formula; symmetry; system; lab value; theory; remark; result
MgMo3S4; P1, No. 1; -; -; r2SCAN+rVV10; -; total magnetic moment per atom 0.0 μB per atom
LiTlHgZnS4; I-4, No. 82; -; -; hybrid DFT (HSE06); -; computed VBM–CBM gap 1.7 eV
Cs6KBi3F20; Fmm2, No. 42; -; -; r2SCAN+rVV10; -; total magnetic moment per atom 0.0 μB per atom
T12-Ge; -; -; Ge (Fd-3m): bulk modulus 77.2 GPa; r2SCAN+rVV10; -; bulk modulus 71 GPa
Cs4NaSnWO3F9; P3m1, No. 156; -; -; DFT (r2SCAN); -; "D_calc 5.01 g/cm3; E_hull (compound itself excluded from the hull) 1 meV atom⁻¹; cohesive energy per atom 4.53 eV per atom"
Ca5YGe3(010) surface; Pnma, No. 62; -; -; DFT (r2SCAN); -; surface energy γ 0.6 J/m2
IrBe4Al; F-43m, No. 216; -; -; DFT (r2SCAN); -; "elastic shear modulus 183 GPa; E 417 GPa"
Ba2Zn3Ga5; P-4m2, No. 115; -; -; r2SCAN+rVV10; -; total magnetic moment per atom 0.0 μB per atom
YNb3Se6(0001) surface; P6322, No. 182; -; -; RPBE; on (0001), with the saddle 0.17 eV below the gas; dissociative adsorption barrier of gas-phase CO2 (RPBE) 0.00 eV
LiSn2Te3; P4/mmm, No. 123; -; -; DFT (r2SCAN); -; bulk modulus 40 GPa
CaYNi4Si4; Cmmm, No. 65; -; -; DFT (r2SCAN); -; "D_calc 5.29 g/cm3; E_hull (compound itself excluded from the hull) 3 meV atom⁻¹; cohesive energy per atom 5.11 eV per atom; density of states at the Fermi level 0.55 per eV per atom"
NiRu15Si16; Fm-3m; -; -; DFT (r2SCAN); -; bulk modulus 271 GPa
V2O; P21/c, No. 14; ISPIN = 1; -; DFT (r2SCAN); -; "D_calc 6.23 g/cm3; cohesive energy per atom 5.45 eV per atom; density of states at the Fermi level 0.531 per eV per atom"
B1 YS; -; -; -; r2SCAN+rVV10; -; formation energy from the elements -2.3 eV per atom
MoSi2-type FeAl2; -; -; FeAl2 (P-1): formation enthalpy -81.59 kJ/mol, or -0.28187 eV/atom (298 K); DFT (r2SCAN); -; formation energy from the elements -0.3 eV per atom
HfSnB; R-3m, No. 166; -; -; DFT (r2SCAN); -; "D_calc 10.28 g/cm3; cohesive energy per atom 5.86 eV per atom; density of states at the Fermi level 0.169 per eV per atom"